DFT results

Crystal  Space group  System  Method  Remark  Result
Ni6Pt5V  No. 71  -  HSE06  doubtful: it includes the strain energy of another functional's geometry  formation energy -0.1 eV/atom
Au2Si2Yb  No. 139  (100) face, 6.4-Å-thick slab  PBEsol  doubtful  density of states within about 0.2 eV of the Fermi level 1.836 states/eV per atom